rev-vdW-DF2//r2SCAN+rVV10 gives the reaction O(surface) + F2(g) → 2 F(surface) + 1/2 O2(g) on rearranged bare monoclinic ZrO₂(001) after replacement of 5.6 O/nm² with 2 F each (A = 1.07 nm² per surface cell) (remark: not checked against measurements) a cumulative average reaction energy up to this coverage, starting from zero of -5.14 eV. RPBE//r2SCAN+rVV10 predicts that the reaction 1/2 I2(g) → I(surface) on initially bare Rh(100), after adsorbing 13.9 I per nm² (1.15 nm² cell) (remark: r2SCAN+rVV10 missed its lab check; a rebuilt layer, which a real surface needn't reach; r2SCAN+rVV10's magnetism here may be an artefact) has a cumulative average reaction energy up to this coverage, starting from zero of -0.65 eV and a ΔE_r averaged over the coverage interval starting at 10.5 nm⁻² and ending at this coverage of 0.24 eV. rev-vdW-DF2//r2SCAN+rVV10 predicts that the reaction S(g) → S(surface) on S/CoSi₂(111) (Si-Co-Si trilayer termination) at 0.9 S nm⁻², from the clean surface (A = 1.10 nm² per surface cell) (remark: not checked against measurements) has a cumulative average reaction energy up to this coverage, starting from zero of -4.35 eV. RPBE//r2SCAN+rVV10 predicts that the reaction HCl(g) → HCl(surface, split or whole) on rearranged amorphous SiO₂ with free OH groups after adsorption of 0.7 HCl/nm² (A = 1.45 nm² per surface cell) (remark: not checked against measurements; a rebuilt layer, which a real surface needn't reach; its edge-sharing tetrahedra may be unusually reactive; one patch of a glass that a learned potential made) has a cumulative average reaction energy up to this coverage, starting from zero of -1.65 eV. r2SCAN+rVV10 predicts that the reaction OH(surface) + 1/2 Br2(g) → Br(surface) + 1/2 O2(g) + 1/2 H2(g) on GaN(10-10), with one OH on each top Ga and one H on each top N, after replacing 4.1 OH per nm² by Br (0.99 nm² cell) (remark: not checked against measurements) has a cumulative average reaction energy up to this coverage, starting from zero of 1.41 eV. r2SCAN+rVV10 gives the reaction 1/2 Cl2(g) → Cl(surface) on Ir(100) surface carrying 3.4 adsorbed chlorine atoms per nm², with no termination before adsorption (A = 1.18 nm² per surface cell) (remark: this method missed its lab check) a cumulative average reaction energy up to this coverage, starting from zero of -2.34 eV and a ΔE_r averaged over the coverage interval starting at 0.9 nm⁻² and ending at this coverage of -2.34 eV. (RPA+rSE)@PBEsol//r2SCAN+rVV10 predicts that the reaction HF(g) → HF(surface, split or whole) on 4H-SiC(0001), with one H on each top Si atom, after adsorbing 6.1 HF per nm² (0.98 nm² cell) (remark: r2SCAN+rVV10 missed its lab check on metals; a rebuilt layer, which a real surface needn't reach; on the hexagonally stacked one of this polytype's two terraces) has a cumulative average reaction energy up to this coverage, starting from zero of -1.11 eV. HSE06//r2SCAN+rVV10 predicts that the reaction NH2(surface) + HF(g) → F(surface) + NH3(g) on β-Si₃N₄(101̄0) with 4.5 NH₂ per nm² and 4.5 NH per nm², after exchanging 4.5 NH₂ per nm² for F (A = 1.32 nm² per surface cell) (remark: not checked against measurements) has a cumulative average reaction energy up to this coverage, starting from zero of -1.03 eV and a ΔE_r averaged over the coverage interval starting at 3.0 nm⁻² and ending at this coverage of -0.91 eV. rev-vdW-DF2//r2SCAN+rVV10 predicts that the reaction 1/2 H2(g) → H(surface) on H-terminated Ge(111) (one H per top Ge atom) with 1.6 H per nm² additionally adsorbed (A = 1.25 nm² per surface cell) (remark: r2SCAN+rVV10 missed its lab check on metals; a rebuilt layer, which a real surface needn't reach) has a cumulative average reaction energy up to this coverage, starting from zero of 0.39 eV. r2SCAN+rVV10 predicts that the reaction F(g) → F(surface) on (110) face of W carrying half a monolayer of O adatoms in threefold hollows with 2×1 periodicity, following adsorptive uptake of 7.1 F per nm² (A = 1.13 nm² per surface cell) (remark: this method missed its lab check; a rebuilt layer, which a real surface needn't reach) has a cumulative average reaction energy up to this coverage, starting from zero of -4.80 eV. rev-vdW-DF2//r2SCAN+rVV10 gives the reaction H2O(g) → O(surface) + H2(g) on Ta(110) surface carrying 4.3 adsorbed oxygen atoms per nm², with no termination before adsorption (A = 0.92 nm² per surface cell) (remark: r2SCAN+rVV10 missed its lab check) a cumulative average reaction energy up to this coverage, starting from zero of -2.67 eV. r2SCAN+rVV10 gives the reaction H(surface) + HF(g) → F(surface) + H2(g) on diamond(111), with one H on each top C atom, after replacing 9.1 H per nm² by F (A = 0.88 nm² per surface cell) (remark: this method missed its lab check on metals) a cumulative average reaction energy up to this coverage, starting from zero of 0.79 eV and a ΔE_r averaged over the coverage interval starting at 4.6 nm⁻² and ending at this coverage of 0.94 eV. HSE06//r2SCAN+rVV10 predicts that the reaction 1/2 H2(g) → H(surface) on Si(111), with one H on each top Si atom, after adsorbing 6.9 H per nm² (1.15 nm² cell) (remark: r2SCAN+rVV10 missed its lab check on metals; a rebuilt layer, which a real surface needn't reach) has a ΔE_r averaged over the coverage interval starting at 5.2 nm⁻² and ending at this coverage of 0.22 eV. r2SCAN+rVV10 predicts that the reaction H2O(g) → O(surface) + H2(g) on O/InP(110) with 0.7 O atoms nm⁻² adsorbed on the originally clean surface (A = 1.47 nm² per surface cell) (remark: this method missed its lab check on metals; this coverage is unstable against its neighbours, or a lower structure was missed) has a cumulative average reaction energy up to this coverage, starting from zero of 0.78 eV. RPBE//r2SCAN+rVV10 gives the reaction 1/2 F2(g) → F(surface) on initially bare Ag(111), after adsorbing 3.5 F per nm² (0.86 nm² cell) (remark: r2SCAN+rVV10 missed its lab check) a cumulative average reaction energy up to this coverage, starting from zero of -2.22 eV and a ΔE_r averaged over the coverage interval starting at 1.2 nm⁻² and ending at this coverage of -2.22 eV. RPBE//r2SCAN+rVV10 predicts that the reaction 1/2 O2(g) → O(surface) on rearranged bare C54-TiSi₂(001) carrying 7.7 adsorbed O per nm² (A = 1.57 nm² per surface cell) (remark: not checked against measurements; a rebuilt layer, which a real surface needn't reach) has a cumulative average reaction energy up to this coverage, starting from zero of -3.53 eV and a ΔE_r averaged over the coverage interval starting at 5.1 nm⁻² and ending at this coverage of -3.50 eV. HSE06//r2SCAN+rVV10 predicts that the reaction O(surface) + 2 HF(g) → 2 F(surface) + H2O(g) on reorganized amorphous Al₂O₃ surface with F after removal of 3.6 O/nm² and addition of 2 F in place of each (A = 1.11 nm² per surface cell) (remark: not checked against measurements; a rebuilt layer, which a real surface needn't reach; one patch of a glass that a learned potential made) has a ΔE_r averaged over the coverage interval starting at 2.7 nm⁻² and ending at this coverage of -0.85 eV. rev-vdW-DF2//r2SCAN+rVV10 gives the reaction O(surface) + 2 HF(g) → 2 F(surface) + H2O(g) on initially clean rutile SnO₂(110) with 0.8 O atoms per nm² each replaced by 2 F atoms (A = 1.29 nm² per surface cell) (remark: not checked against measurements; sensitive to the slab's thickness) a cumulative average reaction energy up to this coverage, starting from zero of -1.79 eV. RPBE//r2SCAN+rVV10 gives the reaction N(surface) + 2 H2O(g) → 2 O(surface) + NH3(g) + 1/2 H2(g) on initially clean cubic TaN(100) with 5.2 nm⁻² of N replaced, each by 2 O (A = 0.77 nm² per surface cell) (remark: not checked against measurements; a rebuilt layer, which a real surface needn't reach; the slab may be too thin; the starting surface has a lower form) a cumulative average reaction energy up to this coverage, starting from zero of -2.96 eV and a ΔE_r averaged over the coverage interval starting at 2.6 nm⁻² and ending at this coverage of -2.97 eV. RPBE//r2SCAN+rVV10 gives the reaction 1/2 Cl2(g) → Cl(surface) on initially bare Pd(100), after adsorbing 19.8 Cl per nm² (1.21 nm² cell) (remark: r2SCAN+rVV10 missed its lab check; a rebuilt layer, which a real surface needn't reach; its electronic state is in doubt; r2SCAN+rVV10's magnetism here may be an artefact) a cumulative average reaction energy up to this coverage, starting from zero of -0.72 eV and a ΔE_r averaged over the coverage interval starting at 13.2 nm⁻² and ending at this coverage of -0.58 eV. rev-vdW-DF2//r2SCAN+rVV10 gives the reaction HF(g) → HF(surface, split or whole) on fluorinated bixbyite Y2O3(111), with 3.1 bridging F per nm², after adsorbing 3.1 HF per nm² (1.94 nm² cell) (remark: not checked against measurements; a rebuilt layer, which a real surface needn't reach) a cumulative average reaction energy up to this coverage, starting from zero of -2.17 eV and a ΔE_r averaged over the coverage interval starting at 2.1 nm⁻² and ending at this coverage of -2.15 eV. rev-vdW-DF2//r2SCAN+rVV10 predicts that the reaction H2S(g) → S(surface) + H2(g) on Cu(100) surface carrying 7.9 adsorbed sulfur atoms per nm², with no termination before adsorption (A = 1.01 nm² per surface cell) (remark: r2SCAN+rVV10 missed its lab check) has a cumulative average reaction energy up to this coverage, starting from zero of -1.22 eV. RPBE//r2SCAN+rVV10 predicts that the reaction O(surface) + Br2(g) → 2 Br(surface) + 1/2 O2(g) on m-WO₃(001), clean before modification, with 0.9 O nm⁻² converted to 2 Br each (A = 1.08 nm² per surface cell) (remark: not checked against measurements) has a cumulative average reaction energy up to this coverage, starting from zero of 1.94 eV. rev-vdW-DF2//r2SCAN+rVV10 gives the reaction F(g) → F(surface) on F/ZrN(100) with 19.1 F atoms nm⁻² adsorbed on the originally clean surface (A = 0.84 nm² per surface cell) (remark: not checked against measurements; a rebuilt layer, which a real surface needn't reach; the slab may be too thin) a cumulative average reaction energy up to this coverage, starting from zero of -5.37 eV. rev-vdW-DF2//r2SCAN+rVV10 gives the reaction 1/2 F2(g) → F(surface) on F/GaAs(110) with 11.8 F atoms nm⁻² adsorbed on the originally clean surface (A = 1.35 nm² per surface cell) (remark: r2SCAN+rVV10 missed its lab check on metals; a rebuilt layer, which a real surface needn't reach) a cumulative average reaction energy up to this coverage, starting from zero of -3.29 eV and a ΔE_r averaged over the coverage interval starting at 8.9 nm⁻² and ending at this coverage of -3.21 eV. RPBE//r2SCAN+rVV10 predicts that the reaction Cl(g) → Cl(surface) on Co(0001) surface carrying 1.6 adsorbed chlorine atoms per nm², with no termination before adsorption (A = 0.63 nm² per surface cell) (remark: r2SCAN+rVV10 missed its lab check) has a cumulative average reaction energy up to this coverage, starting from zero of -3.19 eV. RPBE//r2SCAN+rVV10 gives the reaction 1/2 H2(g) → H(surface) on monolayer MoS₂ with 1.4 × 10¹⁴ cm⁻² of adsorbed hydrogen (A = 1.40 nm² per surface cell) (remark: not checked against measurements) a cumulative average reaction energy up to this coverage, starting from zero of 1.42 eV. RPBE//r2SCAN+rVV10 gives the reaction 1/2 Cl2(g) → Cl(surface) on initially bare Si0.5Ge0.5(100), with buckled dimers (p(2×2)), after adsorbing 1.6 Cl per nm² (1.23 nm² cell) (remark: r2SCAN+rVV10 missed its lab check on metals; one random arrangement of the alloy) a cumulative average reaction energy up to this coverage, starting from zero of -2.10 eV. rev-vdW-DF2//r2SCAN+rVV10 gives the reaction OH(surface) + HF(g) → F(surface) + H2O(g) on hydroxylated MgO(111), with 13.1 bridging OH per nm², after replacing 13.1 OH per nm² by F (0.92 nm² cell) (remark: not checked against measurements) a cumulative average reaction energy up to this coverage, starting from zero of -0.66 eV and a ΔE_r averaged over the coverage interval starting at 9.8 nm⁻² and ending at this coverage of -0.41 eV. HSE06//r2SCAN+rVV10 gives the reaction HBr(g) → HBr(surface, split or whole) on initially clean SrO-terminated tetragonal SrTiO₃(001) slab with 7.4 HBr per square nanometre adsorbed (A = 1.21 nm² per surface cell) (remark: not checked against measurements; a rebuilt layer, which a real surface needn't reach) a cumulative average reaction energy up to this coverage, starting from zero of -1.89 eV and a ΔE_r averaged over the coverage interval starting at 5.0 nm⁻² and ending at this coverage of -1.45 eV. rev-vdW-DF2//r2SCAN+rVV10 predicts that the reaction H2S(g) → S(surface) + H2(g) on initially bare Au(100), after adsorbing 3.0 S per nm² (1.34 nm² cell) (remark: r2SCAN+rVV10 missed its lab check) has a cumulative average reaction energy up to this coverage, starting from zero of -0.61 eV.